First-principles data

AgAsSe in No. 62 | r2SCAN+rVV10 | ρ_calc 5.78 g/cc | E_hull (compound itself excluded from the hull) 48 meV atom⁻¹ | cohesive energy 3.04 eV/atom
HoTeI in No. 59 | r2SCAN+D4 | ρ_calc 6.08 g/cc | E_hull (compound itself excluded from the hull) 4 meV atom⁻¹
Ca₈ZnBeFe₆Si₁₆O₄₈ in No. 5 | r2SCAN+U | ρ_calc 3.60 g/cc | E_hull (compound itself excluded from the hull) 21 meV atom⁻¹
Ta2W5 in R-3m | LDA | ρ_calc 19.20 g/cc | E_hull (compound itself excluded from the hull) 3 meV atom⁻¹ | DOS(EF) 0.40 per eV per atom
RbCeCuTe4 in P4/nmm | r2SCAN+rVV10 | ρ_calc 6.18 g/cc | E_hull (compound itself excluded from the hull) 4 meV atom⁻¹ | cohesive energy 3.75 eV/atom | DOS(EF) 0.30 per eV per atom
Co₃Al₃Si₄ in No. 229 | PBEsol | ρ_calc 4.74 g/cc | E_hull (compound itself excluded from the hull) 1 meV atom⁻¹ | DOS(EF) 0.29 per eV per atom
Sr₁₅Ni₁₆MoO₄₈ in No. 1 | r2SCAN+U | ρ_calc 5.37 g/cc | E_hull (compound itself excluded from the hull) 91 meV atom⁻¹
Sb₂F₇ in No. 11 | r2SCAN | ρ_calc 4.47 g/cc | E_hull (compound itself excluded from the hull) -9 meV atom⁻¹ | cohesive energy 3.74 eV/atom
CaGe₃O₄ in No. 190 | r2SCAN | ρ_calc 4.57 g/cc | E_hull (compound itself excluded from the hull) 151 meV atom⁻¹ | cohesive energy 4.92 eV/atom
Ba7Au4P in Cm | r2SCAN | ρ_calc 6.12 g/cc | E_hull (compound itself excluded from the hull) 44 meV atom⁻¹ | cohesive energy 3.37 eV/atom | DOS(EF) 0.74 per eV per atom
TiSe in P-6m2 | r2SCAN+rVV10 | ρ_calc 6.22 g/cc | cohesive energy 5.13 eV/atom | DOS(EF) 0.167 per eV per atom
Sc₆Se₂S₃ in No. 12 | r2SCAN+rVV10 | ρ_calc 4.03 g/cc | E_hull (compound itself excluded from the hull) 56 meV atom⁻¹ | cohesive energy 5.46 eV/atom | DOS(EF) 0.46 per eV per atom
ScIn in P4/mmm | r2SCAN | ρ_calc 5.96 g/cc | E_hull (compound itself excluded from the hull) -62 meV atom⁻¹ | cohesive energy 3.77 eV/atom | DOS(EF) 0.54 per eV per atom
Pd18Si9F in P3, no spin | r2SCAN | ρ_calc 9.19 g/cc | cohesive energy 4.87 eV/atom | DOS(EF) 0.289 per eV per atom
InAsO₃ in No. 160 | r2SCAN | ρ_calc 5.07 g/cc | E_hull (compound itself excluded from the hull) 39 meV atom⁻¹ | cohesive energy 4.25 eV/atom
ScMo in No. 221 | r2SCAN+rVV10 | ρ_calc 6.31 g/cc | E_hull (compound itself excluded from the hull) 443 meV atom⁻¹ | cohesive energy 4.66 eV/atom | DOS(EF) 1.39 per eV per atom
GdMo₁₆O₄₄ in No. 148 | r2SCAN | ρ_calc 4.26 g/cc | E_hull (compound itself excluded from the hull) -5 meV atom⁻¹ | cohesive energy 5.79 eV/atom | DOS(EF) 0.16 per eV per atom
MgSi23 in Pm-3n | r2SCAN | ρ_calc 2.10 g/cc | E_hull (compound itself excluded from the hull) 128 meV atom⁻¹ | cohesive energy 4.43 eV/atom | DOS(EF) 0.06 per eV per atom
Pb₂IrO₆ in No. 136 | r2SCAN | ρ_calc 9.88 g/cc | E_hull (compound itself excluded from the hull) 53 meV atom⁻¹ | cohesive energy 4.25 eV/atom
KLaTe₂ in No. 166 | r2SCAN+rVV10 | ρ_calc 4.69 g/cc | E_hull (compound itself excluded from the hull) -90 meV atom⁻¹ | cohesive energy 4.28 eV/atom
ellisite (Tl₃AsS₃) | r2SCAN | ρ_calc 6.72 g/cc | E_hull (compound itself excluded from the hull) 6 meV atom⁻¹ | cohesive energy 2.95 eV/atom [experimental value: density = 7.1 g/cm³ (ellisite, synthetic)]
Sr₆Nb₇O₂₁ in No. 148 | r2SCAN | ρ_calc 5.54 g/cc | E_hull (compound itself excluded from the hull) 4 meV atom⁻¹ | cohesive energy 6.52 eV/atom | DOS(EF) 0.22 per eV per atom
Pd₈Ga₂Te in No. 74 | r2SCAN | ρ_calc 10.59 g/cc | E_hull (compound itself excluded from the hull) 8 meV atom⁻¹ | cohesive energy 4.16 eV/atom | DOS(EF) 0.30 per eV per atom
Fe₈Ir in No. 139 | r2SCAN | ρ_calc 9.73 g/cc | E_hull (compound itself excluded from the hull) 5 meV atom⁻¹ | cohesive energy 5.01 eV/atom | DOS(EF) 0.67 per eV per atom
GaPSe₄ in No. 112 | optB86b-vdW | ρ_calc 4.19 g/cc | E_hull (compound itself excluded from the hull) 18 meV atom⁻¹
U₃Co₄Ge₇ in No. 139 | r2SCAN | ρ_calc 10.32 g/cc | E_hull (compound itself excluded from the hull) 21 meV atom⁻¹ | cohesive energy 4.83 eV/atom | DOS(EF) 0.72 per eV per atom
MgSn₃ in No. 221 | r2SCAN+rVV10 | ρ_calc 6.28 g/cc | E_hull (compound itself excluded from the hull) 146 meV atom⁻¹ | cohesive energy 3.01 eV/atom | DOS(EF) 0.34 per eV per atom
PdSiSe₃ in No. 12 | r2SCAN | ρ_calc 4.82 g/cc | E_hull (compound itself excluded from the hull) -5 meV atom⁻¹ | cohesive energy 3.75 eV/atom
Sb₂O₂Se in No. 139 | r2SCAN+rVV10 | ρ_calc 7.04 g/cc | E_hull (compound itself excluded from the hull) 123 meV atom⁻¹ | cohesive energy 3.74 eV/atom
Y₆Bi₁₇IrO₃₆ in No. 1 | r2SCAN | ρ_calc 7.83 g/cc | E_hull (compound itself excluded from the hull) 103 meV atom⁻¹ | cohesive energy 4.71 eV/atom
Sm₂Mo₂C₃ in No. 12 | r2SCAN | ρ_calc 8.09 g/cc | E_hull (compound itself excluded from the hull) -46 meV atom⁻¹ | DOS(EF) 0.23 per eV per atom
Ta₃Se₂ in No. 139 | vdW-DF-cx | ρ_calc 12.24 g/cc | E_hull (compound itself excluded from the hull) 30 meV atom⁻¹ | DOS(EF) 0.42 per eV per atom